Task: estimate the EAM (force field) result for CoMg₆Ni₂ (P2, #3) (+2% isotropic strain within the (001) plane) (remark: doubtful: it relaxed to a cell whose proportions differ from the given one's by over 8%).
Answer: strain energy per atom 3.681 meV atom⁻¹ and average in-plane normal stress (+ tensile, − compressive) 1.494 GPa

Task: estimate the PBEsol result for a two-dimensional (2D) nanosheet of BiSbSe₂Te (uniaxial Δa/a0 = +2%, with a the shortest lattice vector).
Answer: strain energy per atom 2.062 meV atom⁻¹ and uniaxial membrane stress (negative in compression) 1.102 N/m

Task: estimate the PBE result for a two-dimensional (2D) nanosheet of BiSSbTe₂ (strained +0.5% along both in-plane axes).
Answer: strain energy per atom 0.252 meV atom⁻¹ and average in-plane stress (tensile positive) 0.383 N/m

Task: estimate the r2SCAN result for Ba2HfRuO6 (P4/mmm) (+1.6% biaxial strain in the (001) plane) (remark: not the ground state; doubtful).
Answer: strain energy per atom 5.763 meV atom⁻¹